DFT results

* a-Si3N4 with 4.3 NH2 sites and 4.3 NH sites per nm² of surface, surface N atom (bonded to H and Si, and to C of the adsorbate; 0.4 Å below the adsorbate-free surface's top heavy atom) beside reacted MeCHO (inserted into a surface Si-N bond), coverage 0.86 × 10¹⁴ cm⁻²: r2SCAN+rVV10 (remark: one small patch, and a learned potential made the glass; the surface is metastable, as it has a lower form; other products may be lower) internuclear distance of the nitrogen-hydrogen bond 1.01 Å, internuclear distance of the nitrogen-silicon bond 1.73 Å, N–C(ads) bond length 1.43 Å